| compound | system | method | remark | result |
|---|---|---|---|---|
| silicon incorporated at one Al lattice site 4.0 Å beneath the Al₃Ti(110) surface (Al-terminated) | - | BEEF-vdW on rescaled rev-vdW-DF2 geometries | the same calculation in rev-vdW-DF2 missed its lab check on pure metals | Si_Al defect formation energy with chemical potentials from solid Si and solid Al -0.27 eV |
| single Ti dopant replacing a host atom 4.1 Å under the Cu(111) surface | - | RPBE on rescaled rev-vdW-DF2 geometries | the same calculation in rev-vdW-DF2 missed its lab check on pure metals | Ti_Cu defect formation energy with chemical potentials from solid Ti and solid Cu 0.17 eV |
| single Mo dopant replacing a host atom 1.8 Å under the Ir(100) surface | - | RPBE on rescaled rev-vdW-DF2 geometries | the same calculation in rev-vdW-DF2 missed its lab check on pure metals; the real surface reconstructs, unlike this one | Mo_Ir defect formation energy with chemical potentials from solid Mo and solid Ir -1.38 eV; solute segregation energy (zero at the corresponding site 3.8 Å deep, negative where this site is more stable) -0.44 eV |
| W-site Si in amorphous W₄N | unweighted average over sites | PBEsol on r2SCAN geometries | not checked against measurements; a learned potential made the glass | E_sub with μ_Si and μ_W set to the bulk elements -0.64 eV |
| substitutional N at the Ni site 0.2 Å below the Al/Ni-terminated NiAl(110) surface | N displaced from the lattice site after relaxation | r2SCAN+rVV10 on rescaled rev-vdW-DF2 geometries | the same calculation in rev-vdW-DF2 missed its lab check on pure metals | formation energy of substitutional N on the Ni site relative to NH₃(g) − 3/2 H₂(g) and ferromagnetic Ni(s) 1.42 eV; solute segregation energy (zero at the corresponding site 4.2 Å deep, negative where this site is more stable) -0.94 eV |
| Ge substituting for one Al atom at a depth of 2.3 Å in Al-terminated θ-CuAl₂(001) | - | rev-vdW-DF2 | this method missed its lab check on pure metals | Ge_Al defect formation energy with chemical potentials from solid Ge and solid Al 0.50 eV |
| Al in place of one Ti atom 1.3 Å below the Al-terminated γ-TiAl(110) surface | hkl relative to the axes of the 4-atom unit cell | RPBE on rescaled rev-vdW-DF2 geometries | the same calculation in rev-vdW-DF2 missed its lab check on pure metals | Al_Ti defect formation energy with chemical potentials from solid Al and solid Ti -0.07 eV; solute segregation energy (zero at the corresponding site 4.2 Å deep, negative where this site is more stable) -0.16 eV |
| Sc substituting for one Si atom at a depth of 0.6 Å in Si-terminated C54 TiSi₂(111) | indexed with a < b < c | r2SCAN+rVV10 on rescaled rev-vdW-DF2 geometries | the same calculation in rev-vdW-DF2 missed its lab check on pure metals; the clean surface is partly reconstructed; metastable, as a structure with a displaced host atom lies over 1 eV lower | Sc_Si defect formation energy with chemical potentials from solid Sc and solid Si 0.63 eV; solute segregation energy (zero at the corresponding site 4.4 Å deep, negative where this site is more stable) -0.34 eV |
| W substituting for one Ru atom at a depth of 4.2 Å in Ru/Si-terminated RuSi(110) (CsCl structure) | - | RPBE on rescaled rev-vdW-DF2 geometries | the same calculation in rev-vdW-DF2 missed its lab check on pure metals | W_Ru defect formation energy with chemical potentials from solid W and solid Ru 1.79 eV |
| As in place of one Rh atom in the top plane of the Rh(110) surface | - | r2SCAN+rVV10 on rescaled rev-vdW-DF2 geometries | the same calculation in rev-vdW-DF2 missed its lab check on pure metals | E_form(As_Rh) with respect to AsH₃(g) − 3/2 H₂(g) and solid Rh -2.95 eV; solute segregation energy (zero at the corresponding site 5.2 Å deep, negative where this site is more stable) -2.10 eV |
| Ta_Al defect in the topmost plane of the Al-terminated (110) surface of Al₃Ta | - | r2SCAN+rVV10 on rescaled rev-vdW-DF2 geometries | the same calculation in rev-vdW-DF2 missed its lab check on pure metals | Ta_Al defect formation energy with chemical potentials from solid Ta and solid Al 2.26 eV; solute segregation energy (zero at the corresponding site 5.3 Å deep, negative where this site is more stable) 0.75 eV |
| B in place of one Mo atom 0.1 Å below the Mo/Si-terminated tetragonal MoSi2(110) surface | B relaxes off the site | rev-vdW-DF2 | this method missed its lab check on pure metals | E_form(B_Mo) with respect to BH₃(g) − 3/2 H₂(g) and solid Mo 1.27 eV |
| Cu_Si defect in the topmost plane of the Si-terminated (011) surface of IrSi | lattice constants ordered b < a < c | rev-vdW-DF2 | this method missed its lab check on pure metals | Cu_Si defect formation energy with chemical potentials from solid Cu and solid Si 1.86 eV; solute segregation energy (zero at the corresponding site 4.5 Å deep, negative where this site is more stable) -0.67 eV |
| Al in place of one Si atom 5.1 Å below the Si-terminated PtSi(011) surface | axes b < a < c | r2SCAN+rVV10 on rescaled rev-vdW-DF2 geometries | the same calculation in rev-vdW-DF2 missed its lab check on pure metals | Al_Si defect formation energy with chemical potentials from solid Al and solid Si -0.89 eV |
| P substituting for one Al atom at a depth of 2.1 Å in Al/Co-terminated CoAl(110) | - | RPBE on rescaled rev-vdW-DF2 geometries | the same calculation in rev-vdW-DF2 missed its lab check on pure metals | E_form(P_Al) with respect to PH₃(g) − 3/2 H₂(g) and solid Al 0.21 eV; solute segregation energy (zero at the corresponding site 4.1 Å deep, negative where this site is more stable) -0.48 eV |
| Ga substituting for one Al atom at a depth of 2.2 Å in Al/Rh-terminated RhAl(110) | - | BEEF-vdW on rescaled rev-vdW-DF2 geometries | the same calculation in rev-vdW-DF2 missed its lab check on pure metals | E_form(Ga_Al) with respect to GaH₃(g) − 3/2 H₂(g) and solid Al -0.53 eV; solute segregation energy (zero at the corresponding site 4.3 Å deep, negative where this site is more stable) -0.03 eV |
| Sb in place of one Co atom 0.7 Å below the Si-terminated CoSi2(111) surface | Sb relaxes off the site | r2SCAN+rVV10 on rescaled rev-vdW-DF2 geometries | the same calculation in rev-vdW-DF2 missed its lab check on pure metals; the thin clean slab is slightly more stable with its upper planes slid | formation energy of substitutional Sb on the Co site relative to SbH₃(g) − 3/2 H₂(g) and ferromagnetic Co(s) -0.50 eV |
| N in place of one Ti atom 4.5 Å below the Ti(0001) surface | N relaxes off the site | rev-vdW-DF2 | this method missed its lab check on pure metals; magnetic, but relaxed without spin | E_form(N_Ti) with respect to NH₃(g) − 3/2 H₂(g) and solid Ti -0.62 eV |
| substitutional In at the Sc site 4.9 Å below the Al/Sc-terminated Al₃Sc(111) surface | - | RPBE on rescaled rev-vdW-DF2 geometries | the same calculation in rev-vdW-DF2 missed its lab check on pure metals | E_form(In_Sc) with respect to InH₃(g) − 3/2 H₂(g) and solid Sc 1.60 eV |
| Br in place of one N atom 4.3 Å below the TiN(100) surface | - | BEEF-vdW on rescaled rev-vdW-DF2 geometries | the same calculation in rev-vdW-DF2 missed its lab check on pure metals | substitution energy (Br taken from gaseous HBr minus ½ H2, N returned to gaseous NH3 minus 3/2 H2) 6.36 eV |
| silicon replacing one host atom in the outermost plane of the molybdenum (110) surface | - | RPBE on rescaled rev-vdW-DF2 geometries | the same calculation in rev-vdW-DF2 missed its lab check on pure metals | Si_Mo defect formation energy with chemical potentials from solid Si and solid Mo -1.48 eV; solute segregation energy (zero at the corresponding site 4.4 Å deep, negative where this site is more stable) -1.05 eV |
| iodine substituting for a single silicon atom 3.1 Å beneath the nickel-terminated (100) surface of delta-Ni₂Si | lattice constants ordered b < a < c | rev-vdW-DF2 | this method missed its lab check on pure metals; the clean slab may be magnetic; metastable, as a structure with a displaced host atom lies lower | substitution energy of I for Si (I referenced to gas-phase HI minus ½ H₂, Si to solid Si) 3.82 eV |
| Pt in place of one Ta atom 1.2 Å below the Si-terminated TaSi2(10-12) surface | - | r2SCAN+rVV10 on rescaled rev-vdW-DF2 geometries | the same calculation in rev-vdW-DF2 missed its lab check on pure metals | Pt_Ta defect formation energy with chemical potentials from solid Pt and solid Ta 0.30 eV; solute segregation energy (zero at the corresponding site 4.2 Å deep, negative where this site is more stable) -1.53 eV |
| Zn in place of one Si atom 3.0 Å below the Co/Si-terminated CoSi(100) surface | - | RPBE on rescaled rev-vdW-DF2 geometries | the same calculation in rev-vdW-DF2 missed its lab check on pure metals; the clean slab may be magnetic | Zn_Si defect formation energy with chemical potentials from solid Zn and solid Si 1.24 eV |